First-principles data

1. 4H-SiC, cadmium on the silicon site (Cd_Si), 4H polytype, charge 0, spin 1, on the hexagonal site of Si, about Cs symmetry, nucleus: Si with 4 C at 1.85 to 1.89 Å, 1.85 Å from the atom with the most spin, mean of 2 alike: r2SCAN on HSE06 geometries (remark: rough, as it's sensitive to the k-mesh; the isotropic part lacks core polarization) Fermi-contact hyperfine coupling a for silicon-29 11.6 MHz, ²⁹Si anisotropic hyperfine parameter b (with A∥ = a + 2b) -0.78 MHz